At the HSE06 hybrid DFT level, AcCuOTe in P4/nmm (remark: without LO-TO splitting) shows a top zone-centre optical mode of 408 cm⁻¹.